Simulation summary

V7Co6 (space group R-3m) | DFT (PBEsol) | average volume per atom: 11.5 Å³/atom
Zr6RuBi2 (space group P31m, trigonal), sodium substituting for zirconium (14-fold site), 1 out of 18 | DFT (PBEsol) | substitution energy E_sub: 1.80 eV